Calculated properties

Formula; Space group; System; Method; Result
monoclinic Si2 Ti1 Zr1; P2₁/m, monoclinic; -; PBE; atomic volume 16.4 Å3/atom
orthorhombic Hf2 Mo1 O8 Zr1; Amm2, orthorhombic; point defect V_{O}⁰ (site 2 of 6), supercell of 24 atoms; PBE0@PBE; "calculated energy separation between the highest filled and lowest empty states 2.848 eV; net magnetic moment of the simulation cell (spin only) 4 μB; maximum local spin moment 1.631 μB"
cubic Cs1 K1 S1(110); F4̄3m, cubic; thickness t = 5.5 Å; HSE06@PBE; calculated bandgap energy 2.60 eV
Ti; Fm-3m; neutral H interstitial, 27-atom cell; PBEsol; density of states within about 0.4 eV of the Fermi energy 1.571 states/eV per atom